First-principles data

| Compound | Symmetry | Theory | ⟨d⟩ from the Mn site to its 14 NNs [angstrom] |
|---|---|---|---|
| MnNb₄ | C2/m | r2SCAN | 2.938 |